CCSD(T)-corrected RPA+rSE//r2SCAN+rVV10 run on aniline adsorbed on amorphous SiO2 with 4.1 OH per nm², undissociated, 0.69 molecules/nm² (remark: this method missed its lab check; one small patch, and a learned potential made the glass; the surface is metastable, as it has a lower form) finished: binding energy to the surface (negative if bound) = -0.99 eV